DFT results

formula  space group  method  result
ZnCuS2  P-4m2  HSE06 hybrid DFT  sizes of the largest moments within atomic spheres (Cu) 0.34 μB; sizes of the largest moments within atomic spheres (S) 0.18 μB
Rh2MgY6  Immm  r2SCAN meta-GGA  resistivity times mean free path along worst axis 58.6 ×10⁻¹⁶ Ω m²